Calculated properties

Q: What does HISS give for an O vacancy near the interface of amorphous Al2O3 on amorphous InGa3Zn2O8 (1.9 Å into the amorphous Al2O3 from interface 2, at a site bonded to 2 Al) (remark: one site in one model; not converged with the cell's size; a lower structure may be missing; the same calculation in HSE06 missed its lab check)?
A: The effective correlation energy U (charge +1) is -1.51 eV.

Q: What does r2SCAN-D4/SMD//B3LYP-D4 give for Si–N bond cleavage in Si(NH₂)₃-N(SiH₃)₂ (a silicon nitride cluster model) by HF₂⁻ with NH₄⁺ in aqueous solution (3 further explicit waters, etchant at 1 mol/L, its parts already together, associative path) (remark: this method missed its lab check)?
A: The Gibbs energy of the third intermediate relative to the separated reactants (adduct, 25 °C) is -62.0 kJ/mol, the Gibbs energy of the fourth transition state relative to the separated reactants (Si-N breaks and H transfer, 25 °C) is 15.3 kJ/mol and the Gibbs energy of the product complex relative to the separated reactants (25 °C) is -80.0 kJ/mol.

Q: What does HISS give for Ti_Ga in zinc-blende GaAs (space group F-43m) (net spin 1 μB at charge 0 and 2 μB at charge -1) (remark: such values missed their lab check)?
A: The relaxation energy (charge 0, from the geometry of charge -1) is 0.11 eV, the Huang Rhys factor (charge 0, from the geometry of charge -1) is 5.1, the effective phonon energy (charge 0, along the 0/-1 configuration coordinate) is 20 meV, the relaxation energy (charge -1, from the geometry of charge 0) is 0.11 eV, the Huang Rhys factor (charge -1, from the geometry of charge 0) is 5.0 and the effective phonon energy (charge -1, along the 0/-1 configuration coordinate) is 20 meV.

Q: What does ωB97X-D3(BJ) give for gaseous GeHF3⁺ (doublet, cation of: trifluorogermane)?
A: The Ge-H distance is 2.002 Å, the Ge-F distance (center to ligand) is 1.662 Å, the F-Ge-F angle is 119 degrees, the smallest F-Ge-H angle is 95 degrees and the largest F-Ge-H angle is 96 degrees.